We ran PET-OMat-S (machine-learned potential) on NiCo2As2Cl2 in #8 and found that its B_0 is 70 GPa.
When ScInN2 in P4/mmm is calculated with mBJ (remark: doubtful), the m_h* (harmonic average over directions) is 0.583 m_0.
We ran GGA-PBE on Mo2C (dimolybdenum carbide) in #60 (+1% equibiaxial strain in (001)) and found that its calculated electronic band gap is 0.0 eV. Experimentally, unstrained Mo2C (alpha-Mo2C, orthorhombic, Pbcn) has a band gap of 0 eV (a metal, no gap).
When TaCr3VN5 in Cm (+2.4% uniaxial strain along [010]) is calculated with GGA-PBEsol, the calculated electronic band gap is 0.0 eV.